DFT results

Formula; System; Functional; Remark; Result
methylated a-SiO2 representing SiOCH, with surface densities of 2.8 nm⁻² for Si-CH3 and 1.4 nm⁻² for OH; inhibitor layer of (3-aminopropyl)triethoxysilane (bound by APTES + H* → SiC7H18NO2* + C2H6O), supercell area of 1.45 nm²; HSE06-D3(BJ)//r2SCAN+rVV10; "r2SCAN+rVV10 missed its lab check on layers' densities and losses; another form might fill its gaps; one patch of a glass that a learned potential made; the slab may have a lower form; this layer may not form"; "ΔE per molecule added, θ = 0 → 0.7 nm⁻² -1.10 eV; ΔE per molecule added, θ = 0.7 → 1.4 nm⁻² 0.31 eV"
O vacancy in an a-HfO2 stack contacted on both sides by TiN(001) electrodes; distance to the outermost electrode plane 4.3 Å, interface 1, in am-HfO2, coordination 2 Hf, sheet density 8.6×10¹³ cm⁻²; LAK; "one site in one model; only metastable here"; number of electrons the electrode gains from the defect, from Bader analysis 0.01
amorphous GaZnO_x (Ga/Zn = 1/1); Ga atom (bonded to 4 O at 1.88 to 1.89 Å), no defects, quench #1; LAK on r2SCAN geometries; "such values missed their lab check; a learned potential made the glass"; NQCC C_Q for Ga-71 12.7 MHz
Zn-Hf co-doped wurtzite AlN with 16.7% Zn and 16.7% Hf on the cation sites; (0001) film, 0% biaxial strain, one Al32Zn8Hf8N48 SQS; DFT (PBEsol); not checked against measurements; stiffened longitudinal acoustic velocity along c 7.30 km s⁻¹